| Compound | Space group | Functional | D(EF) with spin-orbit interaction [per eV per atom] |
|---|---|---|---|
| hexagonal CuCaSb | P6̄m2 | r²SCAN | 0.15 |
| monoclinic ThCeCs₂Se₄ | P2/m | r2SCAN+rVV10 | 0.70 |